Calculated properties

Sr4Rh2CuZn (P-6m2) | r²SCAN+rVV10 | ratio of absorption cross-section to particle volume for a small sphere suspended in water at wavelengths of 400 to 700 nm: 27 μm²/μm³ | ratio of absorption cross-section to particle volume for a small sphere suspended in water at wavelengths of 700 to 1350 nm: 11 μm²/μm³
Ca2Ga3Al5 (Ibam) | r²SCAN | ratio of absorption cross-section to particle volume for a small sphere suspended in water at wavelengths of 400 to 700 nm: 8.7 μm²/μm³ | ratio of absorption cross-section to particle volume for a small sphere suspended in water at wavelengths of 700 to 1350 nm: 4.0 μm²/μm³